Simulation summary

Zn2AsI [I-42d] by r2SCAN+rVV10 → magnetic moment per atom 0.00 μB/atom
Ni3Ru on amorphous Al2O3 by r2SCAN with HSE06 band edges (remark: a learned potential made the glass; doubtful) → Schottky barrier Φ_p 3.87 eV
TaB2(10-11)/Cu(110), coincidence cell 4 by r2SCAN+rVV10 → work of separation 2.84 J/m², minimum atom–atom distance between film and substrate 2.03 Å, contact potential difference Φ(TaB2) − Φ(Cu) -0.0609 eV
Ti3Al(0001) contact to orthorhombic BaTiO3(100) by r2SCAN+rVV10 with HSE06 band edges (remark: this method failed a lab check: a barrier's change between two metals on one substrate) → Schottky barrier Φ_n 0.137 eV, Schottky barrier Φ_p 3.38 eV